First-principles data

ωB97M-V/SMD//B3LYP-D4 predicts that the third transition state in the aqueous cleavage of the Zr-O bond of Zr(OSiH3)2(OH)-OSiH3 (a cluster model of a silicate of Zr) by HCl (3 further explicit waters, etchant at 1 mol/L, its parts already together, a path on which the metal first binds the new group; at this point: Zr-O breaks) has a WBI(Zr–O_leaving) of 0.14, an IAO atomic charge at the Zr centre of 1.65 e and an IAO atomic charge on the departing O atom of -0.86 e.
LAK ΔSCF on r2SCAN geometries gives a Zn atom (neighbours O at 1.91, 1.99, 2.00 and 2.07 Å; nearest metal Ga at 2.96 Å; 2.43 Å from the defect) at interstitial H (charge +1; as a hydroxyl; nearest metals Zn at 2.3 Å, Zn at 2.4 Å, Zn at 2.5 Å, Zn at 2.6 Å and In at 2.8 Å) in a-InGaZnO (In:Ga:Zn = 1:3:6) (remark: not checked against measurements; a learned potential made the glass; includes a lasting rearrangement of the glass; without the cell's charged background, about 0.2 eV higher per unit of positive charge) a zinc 2p core-level binding energy minus its mean value in the film without defects of -0.33 eV.
r²SCAN gives an In atom (bonded to 5 O and 1 H; to 5 O without the defect; 1.80 Å from the defect) at an O vacancy holding one H (charge +1; as H on metal; the missing O was bonded to 3 In and 1 Zn; nearest metals In at 1.8 Å, In at 2.0 Å, Zn at 2.2 Å, In at 2.4 Å and In at 3.4 Å) in amorphous In-Zn mixed oxide with a molar In-to-Zn ratio of 5:1 (remark: such values missed their lab check, which had only other elements; a learned potential made the glass; includes a lasting rearrangement of the glass) a C_Q(¹¹⁵In) of -165 MHz and a quadrupolar asymmetry parameter η_Q of 0.87.
DD-RSH-CAM predicts that interstitial Zn in Ga7AlAs8 (space group F-43m) (an ordered alloy) (remark: a further charge may be stable; a lower state may be missing; this method missed its lab check) has a maximum stable charge state, q_max of 2 e and a minimum stable charge state of 0.00 e.